{"compound": "D0a TiCu3", "system": "r2SCAN structure, axes a < c < b", "method": "PBEsol + Boltzmann transport with a constant relaxation time", "remark": "the same calculation in r2SCAN missed its lab check on Hall coefficients for a constant mean free path; the mean Hall coefficient's sign depends on the scattering that is assumed; so anisotropic that a polycrystal's value can lie far from the mean", "ordinary weak-field Hall coefficient at 295 K (negative if electron-like) (field along a) [×10⁻¹⁰ m³/C]": -1.77, "ordinary weak-field Hall coefficient at 295 K (negative if electron-like) (field along b) [×10⁻¹⁰ m³/C]": -0.378, "ordinary weak-field Hall coefficient at 295 K (negative if electron-like) (field along c) [×10⁻¹⁰ m³/C]": -0.453, "ordinary weak-field Hall coefficient at 295 K (negative if electron-like) (averaged over directions) [×10⁻¹⁰ m³/C]": -0.868}
{"compound": "Ga-I", "system": "r2SCAN structure, axes a < c < b", "method": "r2SCAN + spin-orbit coupling + Boltzmann transport with a constant relaxation time", "remark": "the same calculation in r2SCAN missed its lab check on Hall coefficients for a constant mean free path; a component's sign depends on the scattering that is assumed; so anisotropic that a polycrystal's value can lie far from the mean", "ordinary weak-field Hall coefficient at 295 K (negative if electron-like) (field along a) [×10⁻¹⁰ m³/C]": -5.25, "ordinary weak-field Hall coefficient at 295 K (negative if electron-like) (field along b) [×10⁻¹⁰ m³/C]": -1.20, "ordinary weak-field Hall coefficient at 295 K (negative if electron-like) (field along c) [×10⁻¹⁰ m³/C]": -6.35, "ordinary weak-field Hall coefficient at 295 K (negative if electron-like) (averaged over directions) [×10⁻¹⁰ m³/C]": -4.27}